Compound, Space group, Case, Functional, Remark, Result
amorphous ternary oxide containing gallium and zinc in a mole ratio of 1 to 1, -, "O atom (neighbours Ga at 1.93 Å (which has 4 O), Zn at 2.00 Å (4 O), Zn at 2.04 Å (4 O), Ga at 2.14 Å (4 O); 2.56 Å from the defect) at an O vacancy holding one H (charge +1; as H on metal; the missing O was bonded to 3 Ga; nearest metals Ga at 1.9 Å, Ga at 2.4 Å, Ga at 2.8 Å, Zn at 2.9 Å and Zn at 3.4 Å)", r²SCAN ΔSCF, "not checked against measurements; a learned potential made the glass; without the cell's charged background, about 0.2 eV higher per unit of positive charge", O 1s binding energy relative to the average for oxygen in the defect-free film 0.36 eV
interstitial H near the Si(110)/SiO2 interface, -, "3.0 Å from interface 2 on the amorphous SiO2 side, Fermi level at the Si VBM, H2 molecules as reference, 1 O neighbours (q = +1), 1 Si neighbours (q = -1)", r2SCAN, one site in one model; not checked against measurements, "formation energy, charge state +1 0.74 eV"
GeSe2 in the amorphous state, -, "one Xe atom, most stable site in a single supercell, center 3.56 Å from the nearest unperturbed host atom, shortest guest–host distance d(Xe–Se) = 3.78 Å", r²SCAN+rVV10, not checked against measurements; a learned potential made the glass, energy of solution from the gas phase (negative if energetically favourable) -0.27 eV; ΔZPE of dissolution 0.01 eV
amorphous ternary oxide containing indium and gallium in a mole ratio of 1 to 1, -, "O atom (bonded to 3 Ga; 3.40 Å from the defect) at interstitial H (charge +1; as a hydroxyl; nearest metals Ga at 2.4 Å, Ga at 2.7 Å, In at 2.8 Å, In at 2.8 Å and In at 2.8 Å)", r2SCAN, such values missed their lab check; a learned potential made the glass, C_Q(¹⁷O) 6.03 MHz; EFG tensor asymmetry 0.15
"amorphous multicomponent oxide with In, Ga and Zn cations in a mole ratio of 2:1:2", -, "H atom (neighbours Zn at 1.64 Å (which has 3 O), Zn at 1.80 Å (3 O); nearest O at 2.85 and 2.92 Å) at an O vacancy holding one H (charge 0; as H on metal; the missing O was bonded to 1 In and 3 Zn; nearest metals Zn at 1.8 Å, Zn at 2.3 Å, Zn at 2.3 Å, In at 3.1 Å and Zn at 3.6 Å)", HSE06 on r²SCAN geometries, a learned potential made the glass; this form is never the stable one in HSE06, s-projected atomic spin population (PAW sphere) 0.016 electrons
amorphous ternary oxide containing indium and gallium in a mole ratio of 1 to 5, -, "O atom (neighbours Ga at 1.88 Å (which has 5 O), Ga at 1.91 Å (5 O), In at 2.14 Å (4 O)), defect-free quenched configuration #7, spectral broadening 1 eV, measured ZnO peak used as the energy calibration standard", r²SCAN with a full core hole, such values missed their lab check; a learned potential made the glass, O K-edge XANES onset energy at σ = 0.25 Mb 532.29 eV; center of gravity of the O K-edge absorption from 528 to 548 eV 538.64 eV; position of the 1st of 2 absorption peaks at the O K edge 535.3 eV; energy of the 2nd of 2 maxima in the oxygen K-edge X-ray absorption spectrum 545.5 eV
monoclinic hafnium oxide, P21/c, "nearest-neighbor Ba(Hf)–F(O) pair, O site type: 3 × Hf at mean 2.08 Å, spin polarization 1 μB at q = 0 and 0 μB at q = -1", HSE06 + one-dimensional multiphonon theory, "one charge is never the lowest (negative U); the host also self-traps holes; from an extrapolated curve; near or past the s-wave limit, so it only shows fast capture; such values missed their lab check badly, and real capture can be far faster", "direct non-radiative multiphonon capture cross-section for holes at 300 K, defect initially in charge state -1 5.9e-14 cm²; direct non-radiative multiphonon capture cross-section for holes at 150 K, defect initially in charge state -1 1.2e-13 cm²; direct non-radiative multiphonon capture cross-section for holes at 450 K, defect initially in charge state -1 3.8e-14 cm²; Cp (300 K, direct multiphonon capture, defect charge q = -1 before capture) 3.9e-07 cm³/s; local Arrhenius activation energy of the cross-section for capturing a hole at charge -1, near 300 K -0.03 eV"
β-phase Si3N4 (0001) surface with areal densities of 6.0 NH2/nm² and 6.0 NH/nm², -, "band of the symmetric N-H stretch of weakly hydrogen-bonded NH2 bonded to Hf and Si (the higher in wavenumber of 2 such; one mode per cell) at the reacting site before the step N-HfCl(NH2)2* + NH3 → N-Hf(NH2)3* + HCl (earlier: HfCl4 binds at N-H and loses Cl as HCl, then NH3 replaces the grafted group's Cl with NH2, releasing HCl (twice)), 1.5 nm² surface cell", rev-vdW-DF2, such values missed their lab check in r2SCAN+rVV10, harmonic frequency 3393 cm⁻¹
Al1 N1 Ti2, P63/mmc, point defect Pt(N), r2SCAN, not checked against measurements, dissolution energy of Pt with bulk Pt and N2 as reference states 7.64 eV
hexagonal gallium nitride, -, "point defect Rh(i), charge +2, spin 1/2, about Cs symmetry, nucleus: Ga with 4 N at 1.93 to 2.01 Å, 4.14 Å from the atom with the most spin, mean of 2 alike", PBEsol on HSE06 geometries, the isotropic part lacks core polarization, ⁶⁹Ga isotropic hyperfine coupling 32.0 MHz; anisotropic part (A∥ − a_iso)/2 of the ⁶⁹Ga hyperfine interaction 2.17 MHz
c-boron phosphide, -, point defect Ar(i), HSE06, the carriers may be the host's own; a lower state may be missing; this method missed its lab check, transition level ε(0/1+) measured from the VBM 0.72 eV; transition level ε(0/1+) measured down from the CBM 1.25 eV
wurtzite-structure ZnO with 25% of its cation sites occupied by Be, -, "film orientation (0001), -3% biaxial strain, single quasi-random Zn36Be12O48 supercell, lowest unconstrained path located for switching 48 formula units", LDA, not checked against measurements, switching barrier Eb 55.0 meV per formula unit
bond-breaking step that turns adsorbed Hf(NH3)I2 into adsorbed Hf(NH3)I plus iodine adatom on Hf/N-terminated HfN(100), -, -, optB88-vdW//rev-vdW-DF2, the same calculation in rev-vdW-DF2 missed its lab check; the top lies below the separated reactants or products, reaction barrier measured from the adsorbed reactant 0.40 eV
product complex of the gas-phase protolysis Ru(MeCp)2 + HCl → Ru(MeCp)Cl + MeCpH, -, singlet; MeCpH: 1-methylcyclopentadiene, ωB97X-D3(BJ), -, ΔS with respect to the free reactants at 298 K and 1 bar -137.3 J/(mol K); q_Hirshfeld (first reactant fragment) 0.31 e
polar orthorhombic (Pca21) ZrO2 with Ba on 6.25% of the cation sites and compensating vacancies on 3.12% of the O sites, -, "(001) film at 0% biaxial strain, one quasi-random Zr30Ba2O62 cell, lowest unconstrained path found for polarization reversal in 32 formula units", r2SCAN, not checked against measurements, switching barrier Eb 28.5 meV per formula unit
clean cubic TaN(100) in a distorted geometry, -, "surface Ta atom (bonded to 5 N, and to F of the adsorbate; 0.5 Å below the adsorbate-free surface's top heavy atom) beside reacted CF3 (split into CF2 (on Ta) and F (on Ta)), at a coverage of 0.65/nm²", r²SCAN ΔSCF on r²SCAN+rVV10 geometries, "its lab check passed, but had no case like this; the thin slab distorts; the surface is metastable, as it has a lower form; the slab is probably too thin, so it may be 0.4 eV off; other products may be lower", "XPS chemical shift of Ta 4f7/2 from the substrate component 0.32 eV; Ta 4f7/2 CLS in the initial-state approximation, relative to the substrate peak 0.19 eV; final-state (screening) contribution to the Ta 4f7/2 binding energy shift from the substrate line 0.13 eV"
CH3C(CH)(CH3)NH2* + O* → CH3C(C)(CH3)NH2* + OH* step on the (110) surface of W, -, -, optB88-vdW//rev-vdW-DF2, the same calculation in rev-vdW-DF2 missed its lab check, "ETS − EIS, with the reactants adsorbed separately as the initial state 1.38 eV"
ruthenium monosilicide, Pm-3m, I at a vacancy trap on the Si sublattice, PBEsol on rescaled r²SCAN geometries, "not checked against measurements; the small cell strains the interstitial, raising its energy", base-10 logarithm of the number of vacancies per host atom needed to bind half of the iodine atoms at 100 °C -89.9; base-10 logarithm of the number of vacancies per host atom needed to bind half of the iodine atoms at 400 °C -49.3; base-10 logarithm of the number of vacancies per host atom needed to bind half of the iodine atoms at 800 °C -30.5
beryllium, P63/mmc, under [10-10] uniaxial tensile stress, r2SCAN, -, σ_true at 15% tensile strain 31.1 GPa; σ_true at 17.5% tensile strain 32.3 GPa; σ_true at 20% tensile strain 32.7 GPa; σ_true at 22.5% tensile strain 32.6 GPa; σ_true at 25% tensile strain 32.1 GPa; σ_true at 27.5% tensile strain 31.4 GPa
tetragonal rutile tin dioxide, -, "point defect Cr(Sn), charge +1, spin 1/2, about D2h symmetry, nucleus: O with 1 Cr at 1.89 Å and 2 Sn at 2.15 Å, 1.89 Å from the atom with the most spin, mean of 2 alike", HSE06, the ground state is unsure, p contribution to the site's PAW-sphere spin magnetisation -0.051 electrons
ordered Hf0.5Zr0.5O2, Pc, "nearest-neighbor W(Hf)–H(i) pair, polar orthorhombic phase, Hf and Zr in alternate (001) planes, charge -2, spin 1/2, about C1 symmetry, nucleus: O with 1 Hf at 2.04 Å, 1 W at 2.06 Å, 1 Zr at 2.06 Å and 1 H at 2.20 Å, 2.06 Å from the atom with the most spin", HSE06, -, ¹⁷O principal hyperfine coupling constant (smallest in magnitude) 6.03 MHz; principal component of A(¹⁷O) with the second-largest magnitude 9.14 MHz; largest-magnitude principal value of the ¹⁷O hyperfine tensor -9.88 MHz; core-polarization contribution to the ¹⁷O isotropic hyperfine coupling constant 2.85 MHz
Si3H8 adsorbed on Si-terminated CoSi2(111) precovered with 1.3 iPr-amd per nm², -, "1.49 nm² cell, iPr-amd: N,N'-diisopropylacetamidinate", optB88-vdW//rev-vdW-DF2, the same calculation in rev-vdW-DF2 missed its lab check on clean surfaces; the clean surface's cell may differ in width, ΔΔE_ads vs. clean surface (positive = weaker binding) 0.07 eV
gas-phase Al(CH3CH(CH3)O)(CH3)2 + PH3 → Al(CH3)2(PH2) + CH3CH(CH3)OH, -, -, ωB97X-D3(BJ), -, internuclear separation of the reacting Al–O bond in the first reactant 1.70 Å; Mayer bond index for the Al-O bond that reacts in the first reactant 1.14; Hirshfeld partial charge on the Al atom of the first reactant 0.61 e; d(H–P) of the reacting bond in the second reactant 1.42 Å; MBO(H–P) for the reacting bond in the second reactant 0.98
sapphire (alumina), -, "point defect Ta(Al), μ_tot(q = +2) = 0 μB, μ_tot(q = +1) = 1 μB", DD-r²SCAN, such values missed their lab check, "Franck–Condon relaxation energy in charge state +2 after a vertical transition from charge state +1 1.29 eV; SHR in charge state +2, from the geometry of charge state +1 16; effective phonon energy ħΩ in charge state +2, along the +2/+1 configuration coordinate 73 meV; Franck–Condon relaxation energy in charge state +1 after a vertical transition from charge state +2 1.31 eV; SHR in charge state +1, from the geometry of charge state +2 16; effective phonon energy ħΩ in charge state +1, along the +2/+1 configuration coordinate 72 meV"
V_W in the near-interface region of amorphous HfO2 on a WSe2 monolayer, -, "3.2 Å into monolayer WSe2 from interface 2, site bonded to 6 Se", HISS, one site in one model; the carrier is trapped on other atoms nearby; the same calculation in HSE06 missed its lab check, "effective electron correlation energy, U_eff, of the defect in charge state 0 0.30 eV"
SiH3N(CH3)2 on the Ni/Si-terminated (111) surface of NiSi at an initial N(CH3)2 coverage of 3.5 nm⁻², -, supercell area of 1.16 nm², r²SCAN+rVV10//rev-vdW-DF2, the same calculation in rev-vdW-DF2 missed its lab check on clean surfaces; an adsorbed state may be short-lived, adsorption energy ΔE_ads (exothermic negative) -0.41 eV
RhCp(CO)2 adsorbed on Rh(100), -, -, RPBE//rev-vdW-DF2, "the same calculation in rev-vdW-DF2 missed its lab check; an adsorbate's ring lies on the surface, and has nearly left its metal", adsorption energy ΔE_ads (exothermic negative) -1.67 eV; formation energy w.r.t. Rh(s) + CH4(g) + H2O(g) + H2(g) 8.92 eV
"an As dangling bond (backed by one As, one Ga and one In) near the interface of Al2O3 on As-terminated In0.5Ga0.5As(001)", -, "1.3 Å into the In0.5Ga0.5As from interface 1, the upper As-terminated (001) face of In0.5Ga0.5As against Al2O3, total charge 0, reaction: among the atoms of As-H + HCl, a step that breaks As-H and As-H and forms H-H", HSE06, one path at one site in one model; a more direct path may be much lower; not checked against measurements, barrier for the forward reaction 1.82 eV; reverse energy barrier 0.93 eV
oxygen vacancy with an added hydrogen atom near the interface of monoclinic HfO2(001) deposited on amorphous SiO2, -, "in the amorphous SiO2, 2.0 Å away from interface 1", r2SCAN, one site in one model; one charge is only metastable; the passivant doesn't stay bonded at the defect; includes a wider rearrangement of the stack; the same calculation in HSE06 missed its lab check, CTL (+2/+1) relative to the m-HfO2 VBM -0.26 eV
the gas-phase protolysis Cu(dmap)2 + CH3CH(CH3)OH → Cu(CH3CH(CH3)O)(dmap) + Hdmap, -, "Hdmap: 1-dimethylamino-2-propanol, dmap: 1-dimethylamino-2-propoxide", transition-state theory with Eckart tunneling on ωB97M-V//ωB97X-D3(BJ), "this method missed its lab check on rates; in ωB97M-V at 300 °C it's limited by the products' separation, so only an upper bound; overstated, as the saddle lies below the reactants", "log10 P_rxn (per collision, T = 100 °C, high-pressure limit) -10.7; log10 P_rxn (per collision, T = 200 °C, high-pressure limit) -8.2; log10 P_rxn (per collision, T = 300 °C, high-pressure limit) -6.7; log10 P_rxn (per collision, T = 400 °C, high-pressure limit) -6.3"
bare hexagonal La2O3(0001), -, "etch step Cl2(g) → Cl (on 1 La) + Cl (on 2 La and 1 O) (Cl2 breaking its Cl-Cl bond), cell area 1.20 nm²", r²SCAN+rVV10, "the molecule's bond ends only stretched, and its full parting wasn't followed", zero-point energy correction to the reaction energy relative to the separated reactants 0.04 eV
"amorphous multicomponent oxide with In, Ga and Zn cations in a mole ratio of 5:1:6", -, "In atom (with a share of the trapped electrons; neighbours O at 2.08, 2.16 and 2.19 Å; H at 2.24 Å; nearest metal Zn at 2.56 Å; 1.97 Å from the defect) at an O vacancy with one H 3.7 Å away (charge -1; as H on metal; the missing O was bonded to 2 In and 2 Zn; the metals nearest to the vacant site are Zn at 1.8 Å, In at 2.0 Å, Zn at 2.3 Å, In at 2.7 Å and In at 3.4 Å)", LAK ΔSCF on r²SCAN geometries, "not checked against measurements; a learned potential made the glass; it may ionize in a larger cell; metals trap two of the electrons, and in HSE06 such forms are almost never as stable as charge +1; without the cell's charged background, about 0.2 eV higher per unit of positive charge", In 3d binding energy relative to the average for indium in the defect-free film -0.77 eV